Within SevenNet-l3i5 (machine-learned potential), Al2B3P4As (R3m) (-1% biaxial strain in the (0001) plane) is found to have a strain energy Es of 1.805 meV/atom and an average of the two in-plane principal stresses (tension taken as positive) of -1.960 GPa.